Computed values

compound; case; method; remark; result
Si–O bond cleavage by H3PO4 in the low-k organosilicate cluster model Si(CH3)(OH)2-OSiH3 in aqueous solution; 2 additional explicit water molecules, 1 M etchant, associative mechanism; PBE0-D3(BJ)/SMD//B3LYP-D4; this method missed its lab check; "G_rel of the reactant complex (RC) at 25 °C, with the infinitely separated reactants set to zero 7.6 kJ/mol; Gibbs energy of activation Δ‡G for TS1 measured from the isolated reactants (formation of the Si-O bond, 25 °C) 66.6 kJ/mol; Gibbs free energy of the intermediate (adduct) relative to the separated reactants at 25 °C 58.1 kJ/mol; free energy of the second transition state (Si–O bond breaking and 3 hydrogen transfers) with respect to the isolated reactants at 25 °C 74.6 kJ/mol; G_rel of the product complex (25 °C, reference: infinitely separated reactants) 13.5 kJ/mol"
Pt(111) surface, no adsorbates or surface termination groups; reaction BH3 → BH2* + H* (dissociative adsorption), 1.07 nm² supercell; r2SCAN+rVV10; "not checked against measurements; its electronic state is in doubt"; E_ads of the unreacted molecule (negative = bound) -2.63 eV
(101) surface of α-cristobalite SiO2 with a single-silanol density of 4.9 nm⁻²; "C atom (in C8H19HfN2O2; bonded to 3 H and C; C-C 1.49 Å) of the adsorbed product of the step O-Hf(NEtMe)3* + AcOH → O-Hf(NEtMe)2(OAc)* + HNEtMe (earlier: Hf(NEtMe)4 binds at O-H and loses NEtMe as HNEtMe), surface coverage 0.61 nm⁻²"; PBEsol ΔSCF on r2SCAN+rVV10 geometries; "its lab check passed, but had no case like this; the product may have lower forms"; C 1s core ionization energy (relative to the vacuum level of the surface with no adsorbate, calibrated using one experimental peak) 291.03 eV
intermediate in the gas-phase exchange of ligands between NbF5 and In(CH3)3 to give Nb(CH3)F4 and In(CH3)2F; singlet state, after bond formation but before bond cleavage; ωB97X-D3(BJ); -; "r(In–F) for the bond made in the reaction 2.20 Å; Mayer bond order of the In–F bond formed in the reaction 0.25"